At the PBEsol level, a single Co atom adsorbed on a pseudomorphic Rh bilayer on Ru(0001) (remark: the added element's arrangement is assumed) shows a d_min(adatom–Rh) at the saddle point of the lowest-energy hopping path of 2.26 Å, an elevation above the unadsorbed surface's outermost atom at the activated state of the easiest hop of 1.69 Å, a Bader charge at the saddle point of the lowest-barrier hop of 0.32 e and an absolute Hirshfeld spin moment of the adatom at the saddle point of the easiest hop of 2.15 μB.
At the PBEsol level, an isolated platinum adatom on the (111) surface of rhodium subjected to 3% tensile biaxial strain shows a shortest adatom–Rh bond length at the global-minimum site of 2.49 Å, a vertical adatom height in the most favourable adsorption site, referenced to the clean surface's outermost atom of 1.78 Å, a Bader charge at the preferred adsorption site of -0.23 e, an absolute Hirshfeld spin moment of the adatom at its most stable site of 0.00 μB and an E(hcp) − E(fcc) of -0.002 eV.